Ni3InSnSe2 [R-3m, no. 166], neutral Se interstitial, 28-atom cell / GGA-PBEsol / density of states within about 0.4 eV of the Fermi level: 0.466 states/eV per atom